[hybrid DFT (HSE06)] Cs3RbK2Sb2 (P3m1), (11-20) surface, 6.1 Å film: IP = 2.00 eV
[DFT (r2SCAN)] La2STe2(100) (Cmc21, No. 36), t_film = 9.0 Å: IP = 4.64 eV
[HSEsol] AuAlS2(11-20) (R-3m, No. 166), t_film = 12.3 Å: IP = 6.58 eV
[SCAN+rVV10] NaLiZnO2(100) (C2/m, No. 12), t_film = 5.3 Å: IP = 4.06 eV
[DFT-PBEsol] KTaO3(001) (C2/c, No. 15), t_film = 10.5 Å: IP = 6.17 eV
[PBEsol+D3(BJ)] CdHgZn2Te4 (Cm), (010) surface, 11.1 Å film: IP = 5.22 eV
[HISS] Sn2S3Se, sheet: IP = 7.44 eV
[MS2] CsLiCl2(001) (P4/nmm, No. 129), t_film = 9.4 Å: IP = 6.13 eV
[hybrid DFT (HSE06)] Ba2GeNAs(010) (P21/m, No. 11), t_film = 4.2 Å: IP = 3.25 eV
[MS-B86bl] Ga2PAs (R-3m), (11-20) surface, 9.8 Å film: IP = 4.92 eV
[DFT-PBEsol] Tl2MnSiSe4(100) (I-42m, No. 121), t_film = 11.9 Å (remark: not the ground state): IP = 5.15 eV
[rMS-RPBEl] SnTeS4, two-dimensional (2D) nanosheet: IP = 5.91 eV
[SOGGA] BiGaSe3(001) (P21/m, No. 11), t_film = 20.0 Å: IP = 4.39 eV
[hybrid DFT (HSE06)] cubic Rb3Bi(110), t_film = 9.5 Å: IP = 2.78 eV
[sX-LDA] PtS2 (P63mc, No. 186), two-dimensional (2D) nanosheet, number of layers: 2 (remark: doubtful): IP = 6.49 eV
[DFT (LDA)] SrGeSe3(001) (C2/m, No. 12), t_film = 18.8 Å: IP = 5.13 eV
[DFT (LDA)] InAlS3 (Cmc21, No. 36), two-dimensional (2D) nanosheet, number of layers: 2: IP = 6.92 eV
[DFT (r2SCAN)] Sc2Zr2O7(110) (C2/m, No. 12), t_film = 5.3 Å: IP = 6.94 eV
[optB88-vdW] Sr2TeBr2 (R-3m, No. 166), two-dimensional (2D) nanosheet, number of layers: 2: IP = 6.03 eV
[DFT (r2SCAN)] CdZnS2(010) (Cm, No. 8), t_film = 5.9 Å: IP = 6.14 eV
[r2SCAN+D4] CdZnSSe(100) (Pmn21, No. 31), t_film = 4.0 Å: IP = 6.35 eV
[DFT (r2SCAN)] RbAg2Cl3, (010) film, about 8 Å thick (on the ordered crystal's own axes), with Cu for the outermost Ag: IP = 4.21 eV
[PBEsol+D3(BJ)] RbBaBr3(100) (Pmmn, No. 59), t_film = 4.9 Å: IP = 5.64 eV
[DFT-PBEsol] HgZn4SeTe4(010) (Cm, No. 8), t_film = 4.3 Å: IP = 5.40 eV